{"formula": "Al vacancy near the interface of Al0.5Ga0.5N strained in-plane to the GaN(0001) lattice", "case": "6.0 Å into the Al0.5Ga0.5N from interface 2, the N face, (000-1), of GaN against Al0.5Ga0.5N, at a site bonded to 4 N", "xc": "HSE06", "remark": "one site in one model; one charge is only metastable; the defect moves or rebonds away from this site; not converged with the cell's size; this method missed its lab check", "Franck–Condon (vertical) charge transition level, +4 → +3, above the GaN valence band edge [eV]": 0.59, "ionic relaxation energy in charge state +3 after a vertical transition from charge state +4 [eV]": 0.74, "mass-weighted distortion ΔQ (+4/+3) [amu^½ Å]": 1.9}